{"compound": "BaYCuS₃", "space_group": "Cmcm", "system": "at 300 kelvin", "method": "r2SCAN", "median group velocity of heat-carrying phonons along the direction of lowest thermal conductivity [km/s]": 2.1, "median phonon scattering time for heat-carrying modes in the direction of poorest heat conduction [ps]": 16}
{"compound": "K₂TiF₆ (potassium hexafluorotitanate)", "space_group": "P3̄m1", "method": "r2SCAN", "Raman shift of the strongest line [cm⁻¹]": 605, "area percentage of the strongest Raman peak": 42, "scattering efficiency of the strongest Raman line [×10⁻⁹ per cm per sr]": 53, "summed Raman efficiency ΣS_i (all peaks) [×10⁻⁹ per cm per sr]": 130, "directionally averaged high-frequency permittivity": 2.24}
{"compound": "PtSnSe", "space_group": "Pca2₁", "method": "r2SCAN", "longitudinal e_max [C/m²]": 0.22, "effective d33 along the optimum direction [pC/N]": 1.9, "maximum piezoelectric strain constant in shear [pC/N]": 3.7, "magnitude of the hydrostatic piezoelectric strain constant [pC/N]": 0.0, "largest longitudinal open-circuit electric field per unit uniaxial stress [mV m/N]": 7.7, "max. coupling kt² [%]": 0.1}
{"compound": "ScGaAl₂S₆", "space_group": "C2/c", "method": "r2SCAN", "Al a-axis RMS displacement at 298 K [angstrom]": 0.091, "rms vibrational amplitude of Al in the b direction at 298 K [angstrom]": 0.096, "rms vibrational amplitude of aluminum in the c direction at 298 K [angstrom]": 0.090, "S a-axis RMS displacement at 298 K [angstrom]": 0.108, "rms vibrational amplitude of S in the b direction at 298 K [angstrom]": 0.100, "rms vibrational amplitude of sulfur in the c direction at 298 K [angstrom]": 0.091}
{"compound": "BaAg₂SiSe₂S₂", "space_group": "C2", "method": "r2SCAN+rVV10 and r2SCAN", "remark": "signs depend on the cell's orientation", "piezoelectric strain tensor component d34 [pC/N]": 5.3, "piezoelectric strain tensor component d36 [pC/N]": 8.9}
{"compound": "HfZrO₄ (HZO)", "space_group": "P4̄m2", "system": "Hf 4f7/2 core-level photoemission", "method": "HSE06", "binding energy EB (E_VBM = 0) [eV]": 13.51}
{"compound": "YBi₂InO₆", "space_group": "P2₁/c", "system": "at 300 kelvin", "method": "r2SCAN", "κL,a [W/m-K]": 3.7, "LTC along the b-axis [W/m-K]": 3.3, "κL along c [W/m-K]": 3.7}
{"compound": "Sr₂AlGeP", "space_group": "P2₁/m", "method": "r2SCAN+rVV10", "Sr a-axis RMS displacement at 298 K [angstrom]": 0.122, "rms vibrational amplitude of Sr in the b direction at 298 K [angstrom]": 0.102, "rms vibrational amplitude of strontium in the c direction at 298 K [angstrom]": 0.107, "Al a-axis RMS displacement at 298 K [angstrom]": 0.099, "rms vibrational amplitude of Al in the b direction at 298 K [angstrom]": 0.104, "rms vibrational amplitude of aluminum in the c direction at 298 K [angstrom]": 0.115}
{"compound": "CsCl-type iron monosilicide", "method": "r2SCAN", "single-axis rms displacement u_rms (Fe, 298 K) [angstrom]": 0.051, "single-axis rms displacement u_rms (Si, 298 K) [angstrom]": 0.057}
{"compound": "ZnS (zinc sulfide)", "space_group": "P3m1", "system": "at 600 kelvin", "method": "r2SCAN", "κ_lat [W/m-K]": 12, "phonon thermal conductivity of the isotopically pure crystal [W/m-K]": 13, "lattice thermal conductivity including grain-boundary scattering (100 nm grains) [W/m-K]": 5.7, "lattice component of thermal diffusivity [mm²/s]": 6.0, "CV per unit volume [MJ/(m³ K)]": 2.06, "heat-capacity-weighted relative anharmonic linewidth (% of phonon frequency)": 4.1}
{"compound": "HfGeS₄", "space_group": "Cmc2₁", "system": "at 300 kelvin", "method": "r2SCAN+rVV10", "frequency ω at which the normalized cumulative κL reaches 50% [cm⁻¹]": 57, "frequency ω at which the normalized cumulative κL reaches 90% [cm⁻¹]": 125}
{"compound": "Rb₅Fe₃O₆", "space_group": "I4̄2d", "method": "r2SCAN+U and HSE06", "total (electronic + ionic) dielectric constant": 11}
{"compound": "LaMg₂AuSn", "space_group": "I4mm", "method": "PBEsol + spin-orbit coupling", "plasma energy ħω_p along a [eV]": 3.5, "ħω_p,c [eV]": 2.2}
{"compound": "CuHg₂AlSe₄", "space_group": "I4̄", "method": "r2SCAN+rVV10", "remark": "may be too low, without LO-TO splitting", "high-frequency edge of the phonon DOS [cm⁻¹]": 367}
{"compound": "Rb₃NaTh₂S₆", "space_group": "C2/m", "system": "at 300 kelvin", "method": "r2SCAN+rVV10", "frequency ω at which the normalized cumulative κL reaches 50% [cm⁻¹]": 39, "frequency ω at which the normalized cumulative κL reaches 90% [cm⁻¹]": 88}
{"compound": "columbite-type nickel niobate", "system": "at 300 kelvin", "method": "r2SCAN+U", "frequency ω at which the normalized cumulative κL reaches 50% [cm⁻¹]": 69, "frequency ω at which the normalized cumulative κL reaches 90% [cm⁻¹]": 196}
{"compound": "ScRhF₆", "space_group": "R3̄", "system": "free holes", "method": "r2SCAN + spin-orbit coupling", "remark": "The holes are so heavy that they may hop rather than move in bands, which the calculation assumes", "Seebeck coefficient at 900 K and a carrier concentration of 1e+18 cm⁻³ [uV/K]": 907, "Seebeck coefficient at 900 K and a carrier concentration of 1e+19 cm⁻³ [uV/K]": 709, "Seebeck coefficient at 900 K and a carrier concentration of 1e+20 cm⁻³ [uV/K]": 510, "Seebeck coefficient at 900 K and a carrier concentration of 1e+21 cm⁻³ [uV/K]": 312}
{"compound": "C₂H₃InO₅", "space_group": "I4̄2d", "method": "r2SCAN and r2SCAN+rVV10", "remark": "signs depend on the cell's orientation", "ionic contribution to the electro-optic coefficient r41 [pm/V]": 0.28, "ionic contribution to the electro-optic coefficient r63 [pm/V]": 0.20}
{"compound": "GeSiS₃", "space_group": "P2₁/c", "system": "free holes", "method": "HSE06 + spin-orbit coupling", "Seebeck coefficient at 600 K and a carrier concentration of 1e+18 cm⁻³ [uV/K]": 718, "Seebeck coefficient at 600 K and a carrier concentration of 1e+19 cm⁻³ [uV/K]": 520, "Seebeck coefficient at 600 K and a carrier concentration of 1e+20 cm⁻³ [uV/K]": 323, "Seebeck coefficient at 600 K and a carrier concentration of 1e+21 cm⁻³ [uV/K]": 129}
{"compound": "Ba₄Al₅", "space_group": "P6₃/mmc", "method": "r2SCAN", "directionally averaged linear thermal expansion coefficient αL at 100 K [10⁻⁶/K]": 12.9, "directionally averaged linear thermal expansion coefficient αL at 200 K [10⁻⁶/K]": 16.2, "directionally averaged linear thermal expansion coefficient αL at room temperature [10⁻⁶/K]": 17.0, "directionally averaged linear thermal expansion coefficient αL at 400 K [10⁻⁶/K]": 17.4, "directionally averaged linear thermal expansion coefficient αL at 500 K [10⁻⁶/K]": 17.5, "directionally averaged linear thermal expansion coefficient αL at 700 K [10⁻⁶/K]": 17.6}
{"compound": "AgFeSi2O6", "space_group": "C2/c", "method": "r2SCAN+U and HSE06", "frequency of the strongest IR mode [cm⁻¹]": 866, "band strength A of the most intense IR absorption [km/mol]": 1651, "ΣI_IR [km/mol]": 8862, "ωLO,max [cm⁻¹]": 1121}
{"compound": "Ba₂Ca₂P₂Se", "space_group": "I4/mmm", "method": "r2SCAN+rVV10", "ΔHf [eV per atom]": -1.3}
{"compound": "C6H6AgBF4N4", "space_group": "Pc", "system": "holes", "method": "r2SCAN + spin-orbit coupling", "Seebeck coefficient at 900 K and a carrier concentration of 1e+18 cm⁻³ [uV/K]": 735, "Seebeck coefficient at 900 K and a carrier concentration of 1e+19 cm⁻³ [uV/K]": 536, "Seebeck coefficient at 900 K and a carrier concentration of 1e+20 cm⁻³ [uV/K]": 339, "Seebeck coefficient at 900 K and a carrier concentration of 1e+21 cm⁻³ [uV/K]": 150}
{"compound": "SrAg₂SnSe₃S", "space_group": "P1", "method": "r2SCAN+rVV10 and r2SCAN", "longitudinal e_max [C/m²]": 0.38, "effective d33 along the optimum direction [pC/N]": 15.8, "maximum piezoelectric strain constant in shear [pC/N]": 25.4, "magnitude of the hydrostatic piezoelectric strain constant [pC/N]": 4.0, "largest longitudinal open-circuit electric field per unit uniaxial stress [mV m/N]": 97.4, "max. coupling kt² [%]": 1.4}
{"compound": "Y₂CuAuAl₆", "space_group": "P4mm", "method": "r2SCAN", "ρ (I ∥ a) at room temperature [μΩ cm]": 13, "electrical resistivity along the c axis at room temperature [μΩ cm]": 27}
{"compound": "CsSi(P2O7)F", "space_group": "P21", "method": "r2SCAN", "remark": "signs depend on the cell's orientation", "piezoelectric strain tensor component d34 [pC/N]": -15.4, "piezoelectric strain tensor component d36 [pC/N]": -0.5}
{"compound": "BaMg2O3", "space_group": "Immm", "system": "electrons", "method": "r2SCAN + spin-orbit coupling", "Seebeck coefficient at 900 K and a carrier concentration of 1e+18 cm⁻³ [uV/K]": -585, "Seebeck coefficient at 900 K and a carrier concentration of 1e+19 cm⁻³ [uV/K]": -388, "Seebeck coefficient at 900 K and a carrier concentration of 1e+20 cm⁻³ [uV/K]": -204, "Seebeck coefficient at 900 K and a carrier concentration of 1e+21 cm⁻³ [uV/K]": -78}
{"compound": "4H-barium ruthenate", "space_group": "P6₃/mmc", "method": "r2SCAN", "single-axis rms displacement u_rms (Ba, 0 K) [angstrom]": 0.038, "single-axis rms displacement u_rms (Ru, 0 K) [angstrom]": 0.031, "single-axis rms displacement u_rms (O, 0 K) [angstrom]": 0.059}
{"compound": "PrZr₂F₁₁", "space_group": "Ibam", "method": "r2SCAN", "single-axis rms displacement u_rms (Pr, 298 K) [angstrom]": 0.069, "single-axis rms displacement u_rms (Zr, 298 K) [angstrom]": 0.068, "single-axis rms displacement u_rms (F, 298 K) [angstrom]": 0.136}
{"compound": "Rh₂S₃ (rhodium(III) sulfide)", "space_group": "Pbcn", "system": "at 600 kelvin", "method": "r2SCAN", "median MFP of heat-carrying phonons [nm]": 48, "median phonon group velocity (heat-carrying modes) [km/s]": 3.5, "median lifetime of heat-carrying phonons [ps]": 12}
{"compound": "Cu2TeSe3", "space_group": "Cc", "system": "electrons", "method": "r2SCAN + spin-orbit coupling", "remark": "The undoped crystal's own electrons and holes change the coefficient by 10 μV/K or more up to 10¹⁹ per cm³ at 600 K and up to 10²⁰ at 900 K, and the second set's often at heavier doping and lower temperature too. Those values hang on the gap, and on giving electrons and holes the same relaxation time. r2SCAN usually makes a gap too narrow. HSE06 gives these bands a gap of 0.97 eV", "Seebeck coefficient at 900 K and a carrier concentration of 1e+18 cm⁻³ [uV/K]": -17, "Seebeck coefficient at 900 K and a carrier concentration of 1e+19 cm⁻³ [uV/K]": -105, "Seebeck coefficient at 900 K and a carrier concentration of 1e+20 cm⁻³ [uV/K]": -261, "Seebeck coefficient at 900 K and a carrier concentration of 1e+21 cm⁻³ [uV/K]": -129}
{"compound": "MnZr(AsO4)2", "space_group": "I-4m2", "system": "at 300 K", "method": "r2SCAN+U", "frequency ω at which the normalized cumulative κL reaches 50% [cm⁻¹]": 81, "frequency ω at which the normalized cumulative κL reaches 90% [cm⁻¹]": 201}